## Ru₂Ta₆Ti (space group C2/m, monoclinic)
r²SCAN results
mean Bader effective charge QB of Ti: 1.28 e
mean Bader effective charge QB of Ta: 0.28 e
mean Bader effective charge QB of Ru: -1.47 e